First-principles data

| Formula | Symmetry | Functional | Mean Bader atomic volume of gadolinium [Å³] | Mean Bader atomic volume of gold [Å³] | Mean Bader atomic volume of germanium [Å³] |
|---|---|---|---|---|---|
| Gd2AuGe | Amm2 | r²SCAN | 19.1 | 30.6 | 28.7 |